Relaxed structures from a DFT study of interstitial H near the interface of amorphous ZrO2 on amorphous Al2O3

They can include metastable forms and reference structures, such as a clean host or a free molecule. Learned potentials proposed many of the starting structures, and made any amorphous part.

A periodic cell (Al52HO158Zr40, charge -1), relaxed in r2SCAN:
251
Lattice="11 0 0 0 11 0 0 0 23.5601" pbc="T T T"
Al 1.53 1.898 0.017
O 0.781 4.515 0.1
Al 3.306 7.26 0.109
Zr 0.017 6.567 0.182
Zr 4.794 2.254 0.412
O 2.255 0.353 0.493
O 6.952 7.196 0.465
Zr 1.218 9.595 0.527
O 9.697 3.072 0.61
O 3.745 5.558 0.578
Zr 8.252 1.711 0.796
O 10.205 8.32 0.895
O 8.934 10.828 0.896
Zr 4.622 10.018 1.089
Zr 8.062 8.769 1.152
O 1.758 7.643 1.297
O 4.451 7.863 1.455
O 7.442 5.001 1.552
O 1.002 2.105 1.719
O 6.443 9.941 1.814
Zr 5.428 5.901 1.857
O 4.425 1.068 1.979
O 5.067 3.691 1.953
O 10.316 5.879 2.086
Zr 0.041 3.897 2.224
O 0.664 10.015 2.408
O 7.067 1.569 2.522
O 3.228 9.893 2.586
Zr 2.116 0.688 2.8
Zr 10.475 8.175 2.981
O 1.695 4.413 3.085
Zr 2.947 7.954 3.246
O 8.568 9.21 3.181
Zr 8.417 5.509 3.251
O 6.705 6.822 3.336
O 3.972 6.209 3.385
Zr 5.285 2.434 3.549
O 9.584 3.731 3.662
Zr 7.359 10.816 3.662
O 1.178 7.138 3.946
O 3.391 1.617 4.132
O 9.108 0.836 4.192
O 6.965 3.967 4.184
O 9.406 7.052 4.434
O 1.035 0.841 4.506
O 5.976 9.539 4.486
Zr 2.777 4.98 4.62
O 4.474 3.907 4.707
Zr 7.464 7.972 4.92
Zr 8.401 2.619 5.004
O 10.902 9.091 4.954
O 6.55 1.44 5.091
O 3.365 8.458 5.153
Zr 10.417 10.92 5.509
O 1.821 3.416 5.646
O 8.367 9.79 5.661
O 7.506 6.056 5.753
Zr 0.142 7.212 5.813
Zr 2.404 1.456 6.012
Zr 5.898 4.75 5.993
O 1.711 5.91 6.141
Zr 4.752 9.44 6.195
O 4.213 0.423 6.311
O 10.075 2.066 6.303
O 10.233 5.443 6.456
O 4.222 5.929 6.473
O 7.746 3.56 6.699
O 6.466 8.319 6.678
O 1.36 10.907 6.804
O 4.895 3.236 7.189
Zr 0.719 4.16 7.201
O 1.067 8.068 7.428
Zr 5.788 1.392 7.483
Zr 8.473 5.389 7.592
O 9.953 10.483 7.553
O 7.8 0.824 7.659
Zr 2.903 6.885 7.706
Zr 7.855 9.608 7.653
O 1.597 2.384 7.928
O 8.958 7.598 7.867
O 6.423 5.302 8.023
O 3.727 8.751 7.994
O 5.845 10.341 7.996
Zr 9.549 1.644 8.255
O 10 3.784 8.438
Zr 0.751 9.877 8.428
O 1.567 5.441 8.54
O 3.97 1.016 8.893
Zr 5.081 4.207 9.025
O 6.166 2.411 9.261
O 4.098 6.066 9.425
O 0.021 0.773 9.517
O 8.607 5.634 9.618
O 8.467 9.547 9.644
Zr 4.303 10.071 9.563
Zr 2.221 1.784 9.794
O 3.209 3.654 9.813
O 2.182 10.434 9.841
Zr 9.424 7.547 9.949
O 0.075 8.729 10.036
O 8.939 2.198 10.127
O 5.806 8.522 10.164
O 2.293 7.419 10.284
Zr 2.106 5.348 10.508
O 0.81 3.716 10.646
Zr 9.611 4.088 10.614
O 5.767 10.984 10.755
O 5.587 4.077 11.078
O 10.661 6.1 11.091
Zr 4.489 7.286 11.073
Zr 5.588 1.929 11.163
Zr 7.254 9.688 11.241
Zr 10.149 0.862 11.458
O 3.669 1.612 11.481
O 3.679 9.123 11.469
O 8.412 7.898 11.629
Zr 1.553 8.967 11.563
O 1.253 1.436 11.778
O 8.164 0.422 11.968
O 8.239 4.475 12.149
O 3.255 5.924 12.197
O 6.163 6.591 12.215
O 10.158 2.744 12.28
Al 6.521 4.863 12.279
O 10.906 10.1 12.291
Al 0.864 3.179 12.373
Al 2.7 1.217 12.933
Al 10.775 6.298 12.865
O 6.413 2.127 12.994
O 1.137 7.47 13.028
Al 7.533 7.379 13.142
O 0.689 4.801 13.197
O 6.948 9.13 13.213
O 2.08 10.451 13.386
Al 8.073 1.361 13.547
O 2.203 2.903 13.549
O 9.105 6.335 13.688
Al 2.738 6.588 13.797
O 4.195 0.635 13.867
O 9.789 0.742 13.855
O 6.619 4.651 14.038
Al 0.283 10.661 14.05
Al 8.404 4.562 14.112
O 3.537 8.183 14.138
Al 3.536 9.994 14.43
Al 5.574 1.516 14.459
O 8.624 2.833 14.469
O 4.371 5.877 14.653
O 7.004 0.476 14.753
Al 1.523 4.064 14.845
O 6.756 7.306 14.906
Al 6.832 9.712 14.878
O 0.838 1.176 15.064
Al 10.204 2.108 15.078
O 1.95 5.807 15.243
Al 4.893 7.539 15.182
Al 5.391 4.631 15.284
O 5.157 9.479 15.449
O 10.789 9.627 15.402
O 5.178 2.858 15.536
O 10.816 3.815 15.454
O 8.211 9.158 15.834
O 8.413 5.194 15.953
O 2.968 10.703 15.961
Al 8.181 7.288 16.075
Al 2.15 1.279 16.239
O 2.361 3.139 16.174
O 9.961 7.061 16.372
O 9.611 1.188 16.477
Al 9.312 10.392 16.547
Al 10.215 5.158 16.58
Al 0.027 8.441 16.691
O 4.279 7.363 16.849
O 5.828 4.86 17.043
Al 2.245 6.222 16.984
O 5.204 0.75 17.244
Al 4.303 10.278 17.16
Al 5.455 2.412 17.293
O 1.59 7.885 17.345
O 7.214 2.791 17.499
Al 7.61 4.581 17.452
O 0.699 5.442 17.494
O 7.296 7.138 17.634
Al 8.484 1.61 17.726
O 10.328 9.684 17.839
O 7.983 10.935 17.792
O 2.427 1.495 17.95
Al 2.514 3.336 17.963
Al 5.574 7.631 17.992
O 9.566 4.251 18.052
O 3.167 5.144 18.062
O 5.528 9.362 18.199
O 2.95 10.059 18.412
O 4.369 3.125 18.569
Al 4.877 4.951 18.623
Al 2.087 8.656 18.866
Al 6.93 10.149 18.925
O 1.131 3.479 19.121
Al 0.11 4.951 19.144
O 7.572 5.035 19.177
O 9.161 1.972 19.28
O 5.285 6.571 19.342
O 9.695 6.621 19.384
Al 7.945 6.849 19.382
Al 2.622 0.494 19.479
Al 10.608 10.336 19.511
Al 8.79 3.756 19.715
O 7.674 8.722 19.667
O 0.796 0.589 19.797
O 0.601 8.896 19.823
O 1.106 6.148 20.095
O 6.667 0.395 20.23
O 2.993 7.933 20.162
Al 10.893 7.382 20.325
Al 0.908 2.281 20.425
O 5.273 4.422 20.422
O 2.68 2.011 20.499
Al 3.905 3.224 20.627
O 9.311 10.676 20.616
Al 8.264 1.209 20.66
O 10.239 4.088 20.739
O 3.702 10.654 20.763
O 7.717 2.973 20.877
Al 2.638 6.348 20.995
O 7.258 6.845 21.142
Al 5.653 6.056 21.168
Al 5.264 0.249 21.407
O 2.941 4.586 21.368
Al 7.211 8.593 21.379
Al 3.929 8.893 21.373
O 5.021 2.22 21.611
O 5.639 9.333 21.551
Al 6.366 3.424 21.789
O 4.295 6.979 21.919
O 10.536 7.691 21.993
O 0.481 2.349 22.195
H 10.674 8.664 22.189
O 8.595 1.166 22.395
Al 9.34 10.572 22.542
Al 10.348 3.818 22.598
O 6.309 5.013 22.569
O 8.223 9.203 22.621
O 0.037 10.149 22.64
O 1.914 6.512 22.652
O 9.382 5.405 22.974
Al 2.542 4.691 23.142
O 3.19 9.016 23.069
O 5.185 0.317 23.194
O 6.701 2.668 23.444
O 2.949 2.963 23.46
Al 7.694 5.68 23.46

A periodic cell (Al52HO158Zr40, charge +1), relaxed in r2SCAN:
251
Lattice="11 0 0 0 11 0 0 0 23.5601" pbc="T T T"
Al 3.296 7.181 0.076
O 0.733 4.551 0.201
Zr 0.056 6.585 0.252
Zr 4.671 2.29 0.407
Zr 1.136 9.51 0.37
O 9.609 3.154 0.542
O 3.774 5.455 0.517
O 7.111 7.28 0.509
O 2.369 0.179 0.61
Zr 8.161 1.805 0.786
O 8.862 10.907 0.922
Zr 8.045 8.973 1.033
O 10.091 8.301 1.081
Zr 4.518 10.027 1.069
O 1.716 7.573 1.287
O 4.417 7.819 1.405
O 7.438 5.008 1.593
O 0.88 1.963 1.682
O 6.394 9.945 1.783
Zr 5.361 5.841 1.888
O 4.395 1.101 1.992
O 5.03 3.694 1.986
O 10.206 5.865 2.134
Zr 0.038 3.815 2.191
O 0.796 9.83 2.413
O 7.048 1.556 2.552
O 3.378 9.893 2.745
Zr 2.127 0.62 2.784
O 1.643 4.364 3.094
Zr 10.61 8.145 3.089
O 8.502 9.041 3.107
Zr 2.945 7.957 3.261
Zr 8.311 5.352 3.39
O 3.925 6.177 3.363
O 6.654 6.718 3.381
Zr 5.232 2.399 3.554
O 9.522 3.627 3.602
Zr 7.35 10.77 3.64
O 1.2 7.127 3.938
O 3.353 1.602 4.133
O 9.106 0.751 4.155
O 6.956 3.899 4.194
O 9.364 6.996 4.395
O 1.015 0.77 4.485
O 5.981 9.495 4.478
Zr 2.706 5.001 4.639
O 4.437 3.914 4.677
Zr 7.446 7.927 4.893
Zr 8.386 2.51 5.001
O 10.85 9.001 5.01
O 6.53 1.363 5.082
O 3.388 8.369 5.194
Zr 10.418 10.884 5.521
O 8.371 9.767 5.604
O 1.84 3.4 5.655
O 7.52 5.96 5.694
Zr 2.379 1.416 5.996
Zr 5.84 4.729 5.986
Zr 10.908 7.149 6.052
O 1.596 5.919 6.163
Zr 4.747 9.413 6.191
O 4.176 0.392 6.301
O 10.038 1.977 6.284
O 10.185 5.178 6.287
O 4.152 5.884 6.449
O 7.699 3.451 6.694
O 6.512 8.287 6.684
O 1.32 10.873 6.791
O 4.859 3.231 7.182
Zr 0.73 4.118 7.206
Zr 5.752 1.4 7.472
Zr 8.491 5.247 7.541
O 1.092 8.083 7.454
O 9.352 7.337 7.634
Zr 7.815 9.694 7.584
O 9.925 10.461 7.565
O 7.78 0.81 7.666
Zr 2.865 6.892 7.685
O 1.572 2.326 7.921
O 6.423 5.287 7.973
O 3.751 8.729 7.998
O 5.83 10.337 7.952
Zr 9.55 1.619 8.268
O 9.995 3.738 8.431
Zr 0.748 9.872 8.45
O 1.528 5.443 8.545
O 3.999 1.008 8.893
Zr 5.085 4.217 9.026
O 6.18 2.424 9.23
O 4.089 6.057 9.424
O 0.007 0.741 9.527
O 8.406 9.294 9.501
O 8.594 5.59 9.573
Zr 4.314 10.048 9.564
Zr 2.239 1.774 9.794
O 3.208 3.639 9.78
O 2.194 10.431 9.829
Zr 9.472 7.451 9.91
O 0.064 8.714 10.048
O 8.932 2.168 10.139
O 5.793 8.494 10.169
O 2.285 7.404 10.295
Zr 2.112 5.328 10.496
O 0.814 3.698 10.649
Zr 9.595 4.056 10.631
O 5.841 10.961 10.693
Zr 5.612 1.898 11.115
O 5.58 4.05 11.072
O 10.652 6.06 11.096
Zr 4.486 7.264 11.083
Zr 7.289 9.615 11.191
Zr 10.189 0.842 11.473
O 3.697 1.587 11.46
O 3.683 9.118 11.459
O 8.463 7.846 11.605
Zr 1.568 8.946 11.572
O 1.285 1.427 11.781
O 8.223 0.329 11.956
O 8.235 4.447 12.156
O 3.248 5.903 12.197
O 6.17 6.542 12.216
O 10.174 2.723 12.29
Al 6.508 4.81 12.299
O 10.953 10.095 12.306
Al 0.884 3.17 12.38
Al 2.737 1.214 12.93
O 6.479 2.114 12.939
Al 10.77 6.276 12.873
O 1.131 7.454 13.029
Al 7.551 7.333 13.111
O 0.689 4.785 13.219
O 6.922 9.074 13.152
O 2.126 10.448 13.42
Al 8.122 1.334 13.526
O 2.243 2.91 13.54
O 9.097 6.301 13.692
O 4.256 0.631 13.825
Al 2.728 6.578 13.787
O 9.821 0.724 13.872
Al 8.402 4.535 14.143
O 6.611 4.575 14.064
O 3.563 8.164 14.116
Al 0.334 10.662 14.058
Al 5.628 1.528 14.39
Al 3.6 9.997 14.437
O 8.657 2.807 14.48
O 7.02 0.459 14.722
O 4.382 5.811 14.657
Al 1.554 4.08 14.845
Al 6.825 9.692 14.805
O 6.759 7.266 14.9
O 0.888 1.191 15.043
Al 10.247 2.105 15.08
Al 4.903 7.489 15.145
Al 5.397 4.572 15.325
O 1.957 5.832 15.252
O 5.179 9.46 15.446
O 10.836 9.656 15.427
O 10.86 3.808 15.5
O 5.254 2.745 15.637
O 8.211 9.161 15.742
O 8.434 5.159 15.983
O 3.099 10.811 15.971
Al 8.182 7.311 16.056
Al 2.17 1.323 16.236
O 2.419 3.162 16.164
O 9.959 7.017 16.324
O 9.719 1.183 16.502
Al 9.297 10.389 16.495
Al 10.275 5.177 16.589
Al 0.011 8.393 16.643
O 4.223 7.314 16.802
Al 2.332 6.304 16.979
O 5.866 4.895 17.067
O 1.581 7.947 17.348
Al 4.25 10.284 17.253
Al 5.56 2.338 17.394
Al 7.632 4.637 17.489
O 0.756 5.528 17.519
O 7.296 2.834 17.575
O 7.989 0.028 17.736
O 5.367 0.637 17.677
Al 8.614 1.658 17.748
O 7.311 7.232 17.66
O 10.047 9.402 17.761
Al 2.583 3.351 17.948
Al 5.525 7.603 17.943
O 2.458 1.516 17.954
O 9.672 4.405 18.145
O 3.186 5.146 18.062
O 5.429 9.296 18.23
O 2.876 10.091 18.435
O 4.43 3.133 18.567
Al 4.879 4.959 18.619
Al 6.648 10.489 18.725
Al 1.923 8.743 18.909
O 1.228 3.517 19.128
Al 0.246 4.955 19.152
O 7.696 5.183 19.213
O 9.207 2.065 19.318
O 5.23 6.582 19.307
Al 7.909 6.982 19.402
Al 2.61 0.519 19.507
Al 9.601 9.368 19.464
O 7.709 9.142 19.582
Al 8.854 3.839 19.758
O 0.461 9.058 19.825
O 9.541 7.489 19.859
O 0.839 0.729 19.95
H 0.059 0.2 20.214
O 6.644 0.518 20.244
O 0.998 6.241 20.177
O 2.866 7.985 20.199
O 5.32 4.467 20.423
O 2.759 2.042 20.483
Al 1.019 2.416 20.49
Al 3.968 3.253 20.608
O 9.483 10.75 20.634
Al 8.275 1.279 20.655
O 10.282 4.261 20.733
Al 0.058 7.617 20.741
O 3.694 10.685 20.774
O 7.775 3.071 20.925
Al 2.632 6.341 20.998
O 7.12 7.124 21.007
Al 5.663 6.134 21.14
O 2.937 4.56 21.331
Al 7.204 8.843 21.294
Al 5.239 0.334 21.439
Al 3.9 8.923 21.362
O 5.049 2.286 21.637
O 5.608 9.431 21.619
Al 6.399 3.507 21.823
O 4.273 7 21.884
O 0.469 2.51 22.172
O 8.477 1.176 22.398
O 0.154 8.135 22.412
O 6.447 5.15 22.506
O 8.351 9.297 22.525
Al 9.453 10.722 22.526
Al 10.345 3.912 22.589
O 1.934 6.369 22.665
O 9.427 5.56 22.932
O 0.144 0.02 23.02
O 3.112 8.967 23.049
Al 2.487 4.58 23.131
O 5.132 0.378 23.226
Al 1.288 1.548 23.51
O 2.781 2.814 23.452
O 6.618 2.781 23.491
Al 7.758 5.737 23.539

A periodic cell (Al52HO158Zr40, charge +1), relaxed in r2SCAN:
251
Lattice="11 0 0 0 11 0 0 0 23.5601" pbc="T T T"
Al 3.278 7.166 0.065
O 0.72 4.545 0.177
Zr 0.041 6.581 0.228
Zr 4.649 2.296 0.43
Zr 1.121 9.494 0.392
O 9.607 3.14 0.526
O 3.755 5.441 0.5
O 7.108 7.27 0.503
O 2.327 0.175 0.591
Zr 8.145 1.805 0.802
Zr 8.047 8.945 1.044
Zr 4.486 10.01 1.041
O 10.098 8.314 1.07
O 1.699 7.562 1.257
O 4.388 7.796 1.395
O 8.625 10.952 1.368
O 7.435 4.997 1.607
O 0.86 1.962 1.686
O 6.323 9.844 1.751
Zr 5.345 5.829 1.892
O 4.352 1.104 1.993
O 5.007 3.702 1.995
O 10.22 5.884 2.12
Zr 0.011 3.818 2.188
O 0.791 9.805 2.415
O 6.97 1.629 2.553
O 3.359 9.892 2.717
Zr 2.108 0.615 2.785
O 1.625 4.346 3.081
Zr 10.623 8.084 3.09
O 8.487 8.961 3.113
Zr 2.953 7.953 3.243
Zr 8.275 5.346 3.428
O 3.921 6.167 3.36
O 6.635 6.714 3.379
Zr 7.405 10.8 3.457
Zr 5.197 2.406 3.586
O 9.496 3.615 3.593
O 1.238 7.074 3.903
O 3.319 1.608 4.133
O 9.078 0.731 4.199
O 6.941 3.918 4.221
O 9.378 6.97 4.408
O 0.996 0.755 4.481
O 6.05 9.577 4.463
Zr 2.663 5.023 4.625
O 4.407 3.936 4.684
Zr 7.449 7.963 4.88
Zr 8.365 2.502 5.031
O 10.905 8.973 4.988
O 6.502 1.421 5.103
O 3.419 8.403 5.151
Zr 10.417 10.846 5.536
O 1.818 3.413 5.649
O 7.514 5.977 5.699
O 8.475 9.663 5.659
Zr 2.353 1.424 5.993
Zr 5.812 4.769 5.987
Zr 10.876 7.152 6.089
O 1.575 5.934 6.173
Zr 4.763 9.451 6.153
O 4.164 0.424 6.296
O 10.047 1.975 6.288
O 10.171 5.168 6.294
O 4.136 5.919 6.442
O 7.698 3.452 6.718
O 6.494 8.312 6.666
O 1.313 10.87 6.79
O 4.854 3.257 7.182
Zr 0.723 4.125 7.211
Zr 5.764 1.423 7.431
O 1.089 8.095 7.466
O 7.793 0.813 7.628
Zr 8.479 5.24 7.551
Zr 7.814 9.698 7.586
O 9.934 10.468 7.592
Zr 2.86 6.91 7.694
O 9.37 7.316 7.663
O 1.576 2.333 7.919
O 5.829 10.366 7.935
O 6.412 5.308 7.974
O 3.752 8.752 7.972
Zr 9.557 1.619 8.264
O 9.997 3.737 8.443
Zr 0.757 9.878 8.462
O 1.52 5.453 8.551
O 3.997 1.017 8.895
Zr 5.087 4.22 9.027
O 6.187 2.426 9.214
O 4.088 6.062 9.421
O 0.024 0.755 9.532
O 8.404 9.283 9.499
Zr 4.32 10.053 9.543
O 8.588 5.582 9.586
Zr 2.249 1.777 9.791
O 3.209 3.648 9.78
O 2.203 10.431 9.838
Zr 9.478 7.445 9.918
O 8.931 2.16 10.141
O 0.065 8.717 10.056
O 5.796 8.493 10.156
O 2.292 7.412 10.288
Zr 2.115 5.331 10.493
Zr 9.598 4.05 10.632
O 0.816 3.703 10.655
O 5.849 10.958 10.684
Zr 5.626 1.895 11.099
O 5.588 4.046 11.07
O 10.654 6.059 11.103
Zr 4.491 7.269 11.079
Zr 7.29 9.61 11.189
Zr 10.199 0.84 11.468
O 3.711 1.601 11.46
O 3.693 9.12 11.46
O 8.466 7.848 11.613
Zr 1.579 8.948 11.571
O 1.295 1.429 11.782
O 8.235 0.316 11.958
O 8.24 4.442 12.164
O 3.25 5.91 12.196
O 6.173 6.538 12.215
O 10.179 2.715 12.294
Al 6.513 4.806 12.298
O 10.964 10.098 12.305
Al 0.889 3.168 12.382
Al 2.75 1.216 12.923
O 6.491 2.106 12.931
Al 10.772 6.275 12.878
O 1.135 7.453 13.033
Al 7.55 7.33 13.112
O 0.688 4.782 13.227
O 6.907 9.067 13.152
O 2.135 10.45 13.417
Al 8.131 1.327 13.523
O 2.249 2.909 13.544
O 9.096 6.3 13.697
O 4.268 0.626 13.819
Al 2.729 6.579 13.786
O 9.825 0.716 13.883
Al 8.404 4.526 14.138
O 6.613 4.566 14.064
O 3.571 8.162 14.123
Al 0.345 10.664 14.051
Al 5.639 1.525 14.381
Al 3.607 9.996 14.43
O 8.661 2.8 14.485
O 7.027 0.454 14.724
O 4.384 5.802 14.662
Al 1.557 4.078 14.844
Al 6.827 9.687 14.803
O 6.759 7.257 14.904
O 0.893 1.188 15.049
Al 10.25 2.097 15.086
Al 4.907 7.477 15.147
Al 5.402 4.563 15.326
O 1.961 5.829 15.252
O 10.846 9.647 15.408
O 10.866 3.796 15.505
O 5.183 9.46 15.462
O 5.259 2.734 15.636
O 8.217 9.148 15.73
O 8.438 5.149 15.984
Al 8.192 7.293 16.048
O 3.112 10.813 15.964
Al 2.186 1.324 16.228
O 2.428 3.166 16.165
O 9.973 7 16.308
O 9.723 1.174 16.513
Al 9.305 10.379 16.471
Al 10.28 5.164 16.585
Al 0.025 8.376 16.611
O 4.237 7.305 16.808
Al 2.337 6.29 16.979
O 5.878 4.883 17.069
Al 4.272 10.267 17.232
O 1.588 7.933 17.333
Al 5.563 2.327 17.392
Al 7.647 4.617 17.492
O 0.763 5.507 17.517
O 7.3 2.816 17.577
O 8.001 0.002 17.746
O 5.377 0.628 17.689
O 7.33 7.216 17.664
O 10.051 9.376 17.724
Al 8.614 1.637 17.76
O 2.483 1.514 17.945
Al 2.591 3.348 17.948
Al 5.543 7.595 17.941
O 9.666 4.395 18.146
O 3.196 5.144 18.075
O 5.444 9.286 18.232
O 2.891 10.078 18.416
O 4.442 3.13 18.572
Al 4.896 4.955 18.622
Al 6.652 10.483 18.735
Al 1.932 8.735 18.89
O 1.229 3.497 19.125
Al 0.248 4.938 19.148
O 7.688 5.153 19.228
O 9.181 2.062 19.339
O 5.264 6.576 19.311
Al 7.896 6.953 19.413
Al 9.588 9.318 19.406
Al 2.646 0.509 19.485
O 7.704 9.124 19.604
Al 8.856 3.833 19.777
O 9.54 7.462 19.832
O 0.454 9.039 19.792
O 0.878 0.709 19.943
H 0.08 0.174 20.095
O 1.007 6.233 20.153
O 2.872 7.98 20.186
O 6.654 0.515 20.261
O 5.337 4.46 20.429
O 2.778 2.027 20.477
Al 1.043 2.395 20.488
O 9.5 10.74 20.53
Al 3.981 3.245 20.6
Al 8.258 1.288 20.692
O 10.29 4.27 20.73
Al 0.061 7.601 20.715
O 3.719 10.669 20.754
O 7.829 3.067 21.018
Al 2.635 6.332 20.98
O 7.137 7.109 21.034
Al 5.669 6.124 21.156
O 2.94 4.55 21.315
Al 7.211 8.829 21.323
Al 3.908 8.911 21.357
Al 5.24 0.335 21.451
O 5.06 2.278 21.626
O 5.618 9.423 21.648
Al 6.396 3.502 21.843
O 4.271 6.993 21.873
O 0.449 2.479 22.155
Al 9.547 10.643 22.306
O 8.5 1.043 22.446
O 0.122 8.141 22.381
O 6.434 5.141 22.527
O 8.384 9.319 22.547
Al 10.338 3.903 22.58
O 1.921 6.366 22.637
O 9.412 5.55 22.927
O 3.101 8.958 23.034
O 0.069 0 23.078
Al 2.475 4.572 23.115
O 5.112 0.389 23.229
O 2.761 2.805 23.439
Al 1.268 1.555 23.522
O 6.603 2.76 23.496
Al 7.752 5.718 23.558
